formula & symmetry & case & functional & remark & substitution energy [eV] \\
\hline
hexagonal FeCo₅ & P-62m, no. 189 & Ru_Fe defect, 1 in 6 & r2SCAN meta-GGA & - & 0.33 \\
MgCdZn2O4 & I-4 & P substituting for O, 1 in 16 & DFT (PBEsol) & - & 4.80 \\
PtNi3 & P63/mmc & Li substituting for Ni, 1 in 18 & SevenNet-l3i5 (machine-learned potential) & - & -0.55 \\
monoclinic ordered Hf₀.₅Ti₀.₅Ge₀.₂₅Si₁.₇₅ & C2, no. 5 & As_Ge defect, 1 in 4 & PET-OMAD-S (machine-learned potential) & - & -0.37 \\
Zr2GaN & P63/mmc & Pb substituting for Zr, 1 in 16 & PET-OMat-S (machine-learned potential) & - & 3.65 \\
cubic Ti₃Zn₃N & Fd-3m, no. 227 & S_N defect, 1 in 4 & r2SCAN meta-GGA & - & 1.00 \\
tetragonal CuHg₂GaTe₄ & I-42m, no. 121 & Ag_Cu defect, 1 in 4 & r2SCAN meta-GGA & - & -0.01 \\
trigonal SrIr₂P₂ & P3₂, no. 145 & Pt_Ir defect (site 2 of 2), 1 in 18 & r²SCAN+rVV10 & - & 0.38 \\
orthorhombic Pt₅Al₃ & Pbam, no. 55 & Tl_Al defect (next to 2 Al and 10 Pt), 1 in 12 & HSE06 hybrid DFT & - & 2.80 \\
Mg2HfIn & P4/mmm & W substituting for Hf, 1 in 8 & HSE06 hybrid DFT & - & 2.31 \\
Ta2N & P-31m & F substituting for N (site 1 of 2), 1 in 9 & r2SCAN meta-GGA & - & 3.04 \\
SrPt4As6 & C2/c & Te substituting for As (site 1 of 3), 1 in 24 & DFT-LDA & doubtful: it includes the strain energy of another functional's geometry & 0.67 \\
triclinic ordered Sn₀.₂Ge₀.₄Si₀.₄ & P-1, no. 2 & Pb_Sn defect, 1 in 6 & HSE06 hybrid DFT & doubtful: it includes the strain energy of another functional's geometry & 0.62 \\
cubic ZrNi₄Ag & F-43m, no. 216 & Au_Ag defect, 1 in 4 & r²SCAN+rVV10+SOC & - & -0.73 \\
Na2ScSbTe4 & P2/m & Ti substituting for Sb, 1 in 4 & r2SCAN meta-GGA & - & -1.71 \\
rhombohedral Ga₄Al₃P₇ & R3, no. 146 & O_P defect (site 3 of 3), 1 in 21 & MACE-MPA-0 (machine-learned potential) & - & -1.04 \\
Ag2ZnSiTe4 & I-42m & Sb substituting for Si, 1 in 5 & r2SCAN meta-GGA & - & 0.67 \\
monoclinic Sc₃AlO₆ & C2/m, no. 12 & Y_Sc defect (5-fold site), 1 in 12 & r²SCAN+D3(BJ)-ATM & doubtful: it includes the strain energy of another functional's geometry & -0.50 \\
trigonal ordered CdSe₀.₅Te₀.₅ & P3m1, no. 156 & Zn_Cd defect (next to 1 Se and 3 Te), 1 in 16 & vdW-DF3-opt1 & doubtful: it includes the strain energy of another functional's geometry & -0.15 \\
monoclinic Pb₃S₂Se & C2/c, no. 15 & Sb_Se defect, 1 in 6 & SevenNet-l3i5 (machine-learned potential) & - & 1.45 \\
orthorhombic Ti₂FePtSb₂ & Fdd2, no. 43 & As_Sb defect, 1 in 8 & r2SCAN meta-GGA & - & -0.14 \\
monoclinic Sc₂AlSi₂ & C2/m, no. 12 & Ga_Si defect, 1 in 12 & PET-MAD-S 1.6 (machine-learned potential) & - & 0.31 \\
orthorhombic Sr₃Hf₂O₇ & Ccce, no. 68 & P_O defect (site 2 of 3), 1 in 14 & r²SCAN+D3(BJ) & - & 6.38 \\
trigonal Hf₃Zr₃ZnBi₂ & P31m, no. 157 & P_Bi defect, 1 in 12 & r2SCAN meta-GGA & - & -1.52 \\